Calculated properties

Compound  Space group  Functional  Remark  Energy of formation [eV/atom]
CoZr₄N₅  I4/m, No. 87  DFT-PBEsol  not the ground state  -1.48
ZrNiAgSi₂  I-4m2, No. 119  DFT-r2SCAN  -  -0.44
HfSn₂S₆  C2/m, No. 12  rev-vdW-DF2  -  -0.88
GdSiO  C2/m, No. 12  DFT-PBEsol  -  -2.22
YAg2Zn  C2/c  DFT-r2SCAN  doubtful: it includes the strain energy of another functional's geometry  -0.28
HfZrTaO6  I4mm  MS-B86bl  doubtful: it includes the strain energy of another functional's geometry  -2.88
Nb₄Ga₄BiSb₃  I4mm, No. 107  PET-OMat-S (machine-learned potential)  -  -0.18
BaYAs  I4/mmm, No. 139  DFT-r2SCAN  -  -1.08